InGaZnO4 quenched into the amorphous state at 270 K ps⁻¹, In atom (bonded to 5 O; 2.72 Å from the defect) at interstitial H (charge -1; as H on metal; nearest metals Zn at 1.6 Å, Zn at 1.8 Å, In at 2.7 Å, Zn at 3.2 Å and Zn at 3.6 Å) by r²SCAN (remark: such values missed their lab check, which had only other elements; a learned potential made the glass; the structure isn't a minimum in HSE06; usually not the lowest form at this charge) → ¹¹⁵In NQCC (C_Q) 184 MHz, quadrupolar asymmetry parameter η_Q 0.67
wurtzite GaN in P6_3mc, complex formed by the H interstitial and Cd substituting for Ga, charge 0, Cs symmetry, local vibrational mode: the 3rd highest of 4, a bend or wag of H across its bond to N by RPBE at r2SCAN's lattice → ω_harm 960 cm-1